DFT results

HSE gives In on Cd's site in CdO (Fm-3m) a transition level above valence band (+1/0) of 0.90 eV and a transition level below conduction band (+1/0) of 0.00 eV. r2SCAN with HSE06 band edges gives an O$_{\mathrm{As}}$ center in ordered ZnSnAs$_{0.5}$P$_{1.5}$ (C2, #5) a transition level above valence band (+1/-1) of 0.78 eV and a transition level below conduction band (+1/-1) of 0.61 eV. r2SCAN with HSE06 band edges predicts that a S$_{\mathrm{O}}$ center in theta-alumina (C2/m, #12) (4i Wyckoff site with reduced coordinates (0.16, 0, 0.61)) (remark: further charges may be stable) has a transition level above valence band (+4/+2) of 0.66 eV, a transition level below conduction band (+4/+2) of 5.90 eV, a transition level above valence band (+2/+1) of 1.15 eV, a transition level below conduction band (+2/+1) of 5.42 eV, a transition level above valence band (+1/0) of 1.36 eV and a transition level below conduction band (+1/0) of 5.21 eV. r2SCAN+rVV10 with HSE06 band edges predicts that As on S's site in 2H-MoS2 (P63/mmc) has a transition level above valence band (0/-1) of 0.09 eV. HSE predicts that a nearest-neighbor Y$_{\mathrm{Hf}}$–W$_{\mathrm{Hf}}$ pair in ordered Hf$_{0.5}$Zr$_{0.5}$O$_2$ (Pc, #7) (ordered alloy phase) has a transition level above valence band (+1/0) of 3.25 eV, a transition level below conduction band (+1/0) of 2.33 eV, a transition level above valence band (0/-1) of 3.67 eV, a transition level below conduction band (0/-1) of 1.92 eV, a transition level above valence band (-1/-2) of 4.82 eV and a transition level below conduction band (-1/-2) of 0.76 eV. HSE gives a nearest-neighbor F$_{\mathrm{O}}$–Al$_{\mathrm{Si}}$ pair in sinoite (disilicon dinitride oxide) a transition level above valence band (0/-2) of 4.89 eV and a transition level below conduction band (0/-2) of 1.72 eV. r2SCAN+rVV10 with HSE06 band edges predicts that an O$_{\mathrm{Se}}$ center in Sr$_2$Si$_2$Se$_5$ (P2$_1$/c, #14) (atomic position 4e: 0.09, 0.08, 0.94) has a transition level above valence band (0/-2) of 2.26 eV and a transition level below conduction band (0/-2) of 0.59 eV. DD-RSH-CAM gives a V$_{\mathrm{Te}}$ center in Al$_2$Te$_5$ (C2/m, #12) (4i Wyckoff site with reduced coordinates (0.41, 0, 0.12)) a transition level above valence band (0/-2) of 1.01 eV and a transition level below conduction band (0/-2) of 0.46 eV. DD-RSH-CAM gives a V$_{\mathrm{O}}$ center in scheelite-type dysprosium niobate (remark: further charges may be stable; 4f levels left out) a transition level above valence band (+2/+1) of 3.90 eV, a transition level below conduction band (+2/+1) of 2.72 eV, a transition level above valence band (+1/0) of 4.82 eV and a transition level below conduction band (+1/0) of 1.80 eV. r2SCAN+rVV10 with HSE06 band edges gives Ge on P's site in In3AsP2 (Cc) (site 4a at 0.38 0.25 0.63) a transition level above valence band (0/-1) of 0.03 eV and a transition level below conduction band (0/-1) of 1.04 eV. r2SCAN+rVV10 with HSE06 band edges gives a Bi$_{\mathrm{In}}$ center in BiInTeS$_2$ (P2$_1$/m, #11) (remark: further charges may be stable) a transition level above valence band (+2/0) of 0.64 eV and a transition level below conduction band (+2/0) of 0.97 eV. HSE gives a Cl$_{\mathrm{O}}$ center in M'-type yttrium tantalate (Wyckoff site 4g, x = 0.25, y = 0.08, z = 0.6) a transition level above valence band (+1/0) of 4.72 eV, a transition level below conduction band (+1/0) of 0.96 eV, a transition level above valence band (0/-1) of 5.00 eV and a transition level below conduction band (0/-1) of 0.67 eV. r2SCAN+rVV10 with HSE06 band edges predicts that an In$_{\mathrm{Cd}}$ center in ordered Mg$_{0.25}$Cd$_{0.5}$Zn$_{0.25}$Se (I$\bar{4}$, #82) (Wyckoff site 2b, x = 0, y = 0, z = 0.5) has a transition level above valence band (+1/0) of 2.20 eV and a transition level below conduction band (+1/0) of 0.03 eV. HSE gives a C$_{\mathrm{N}}$ center in Zr$_3$O$_3$N$_2$ (Cmcm, #63) (remark: further charges may be stable) a transition level above valence band (+3/-1) of 1.66 eV and a transition level below conduction band (+3/-1) of 2.42 eV. HSE predicts that Al on Mg's site in AgMg2AlSe4 (I-42m) has a transition level above valence band (+1/0) of 2.86 eV and a transition level below conduction band (+1/0) of 0.05 eV. DD-RSH-CAM gives P vacancy in GaAl3P4 (P-43m) (remark: further charges may be stable) a transition level above valence band (+3/+1) of 0.54 eV, a transition level below conduction band (+3/+1) of 1.93 eV, a transition level above valence band (+1/-1) of 1.70 eV and a transition level below conduction band (+1/-1) of 0.78 eV.